We ran HSE06 hybrid DFT on Al3YN4 (Cm, #8) and found that its calculated bandgap is 3.71 eV.